Computed values

[r2SCAN+rVV10] clean (110) facet of Mo, reaction TaCl5 → TaCl4* + Cl* at a full inhibitor layer of (dimethylamino)trimethylsilane (bound by SiMe3(NMe2) → SiC5H14N* + ½ H2; 2.0 per nm²), A = 1.54 nm² per cell (remark: not checked against measurements; the inhibitors move aside, over an unknown barrier): reaction energy (from the separated reactants to the adsorbed products) = -4.27 eV
[r2SCAN-D4//PBE0-D3(BJ)] gas-phase reaction AlH2(OMe) → AlH + MeOH (remark: not checked against measurements): reaction enthalpy at 298 K = 274.3 kJ/mol